GGA-PBEsol gives ε-TaN in P6̄2m (at 3 GPa) a resistivity times mean free path, ρλ (along c) of 36.47 10⁻¹⁶ Ω m². r²SCAN predicts that Cu₂MoTi in P6̄m2 has a resistivity times mean free path, ρλ (along c) of 10.40 10⁻¹⁶ Ω m². GGA-PBEsol gives Al₂LaGe₂ in P3̄m1 (+2% uniaxial strain along [0001]) a resistivity times mean free path, ρλ (along c) of 51.88 10⁻¹⁶ Ω m², an energy relative to the unstrained cell of 2.308 meV/atom and a uniaxial stress, positive in tension of 1.577 GPa. r²SCAN predicts that ZnNaSb in P4/nmm (+2% biaxial strain in the (001) plane) has a resistivity times mean free path, ρλ (along c) of 322.6 10⁻¹⁶ Ω m². r²SCAN predicts that RhO₂ in P4₂/mnm has a resistivity times mean free path, ρλ (along c) of 12.21 10⁻¹⁶ Ω m². GGA-PBEsol predicts that Ga₃Ni₂ in P3̄m1 has a resistivity times mean free path, ρλ (along c) of 17.61 10⁻¹⁶ Ω m². r²SCAN gives hexagonal close-packed Al a resistivity times mean free path, ρλ (along c) of 4.556 10⁻¹⁶ Ω m². GGA-PBEsol predicts that CsCl-type RuZr (+1.5% biaxial strain in the (001) plane) has a resistivity times mean free path, ρλ (along c) of 16.25 10⁻¹⁶ Ω m², an energy relative to the unstrained cell of 8.502 meV/atom and a mean in-plane stress, positive in tension of 5.473 GPa. r²SCAN predicts that Nb₂C in P3̄m1 has a resistivity times mean free path, ρλ (along c) of 22.60 10⁻¹⁶ Ω m². GGA-PBEsol gives rutile OsO₂ (+1% biaxial strain in the (001) plane) a resistivity times mean free path, ρλ (along c) of 14.66 10⁻¹⁶ Ω m², an energy relative to the unstrained cell of 3.256 meV/atom and a mean in-plane stress, positive in tension of 4.490 GPa. GGA-PBEsol gives AlCuTi₂ in I4/mmm a resistivity times mean free path, ρλ (along c) of 10.93 10⁻¹⁶ Ω m². GGA-PBEsol gives TiHf₂N₃ in P3̄m1 a resistivity times mean free path, ρλ (along c) of 8.400 10⁻¹⁶ Ω m². GGA-PBE predicts that NaCl-type ScAs (+2.4% biaxial strain in the (001) plane) has a resistivity times mean free path, ρλ (along c) of 38.72 10⁻¹⁶ Ω m², an energy relative to the unstrained cell of 14.74 meV/atom and a mean in-plane stress, positive in tension of 4.470 GPa. GGA-PBEsol predicts that TaWMoAs3 in P3m1 (on the lattice of TaWMoP3) has a resistivity times mean free path, ρλ (along c) of 10.89 10⁻¹⁶ Ω m². GGA-PBEsol gives LaCo2B2 in I4/mmm (+3% uniaxial strain along [001], other dimensions held) a resistivity times mean free path, ρλ (along c) of 11.51 10⁻¹⁶ Ω m², an energy relative to the unstrained cell of 6.794 meV/atom and a uniaxial stress, positive in tension of 5.545 GPa. GGA-PBEsol gives VNbN2 in P-6m2 a resistivity times mean free path, ρλ (along c) of 72.39 10⁻¹⁶ Ω m².